Computed values

1. Pd3Mg2Sb [P-3m1], neutral Pd-on-Mg antisite defect (PdMg) (site 1 of 3), 36-atom cell, from the pure elements: LAK (remark: doubtful: it includes the strain energy of another functional's geometry) E_form 0.83 eV
2. NbWS3Te [Pm], neutral S vacancy (site 2 of 3), 36-atom cell, from the pure elements: rVV10 E_form 3.02 eV
3. ZnIr4La2Ge3 [P-4m2], neutral interstitial N atom (N_i), 30-atom cell, from the pure elements: optB88-vdW (remark: doubtful: it includes the strain energy of another functional's geometry) E_form 0.74 eV
4. Ni3PtGeSi3 [R3], neutral Ge-site vacancy (VGe), 32-atom cell, from the pure elements: r²SCAN E_form -1.54 eV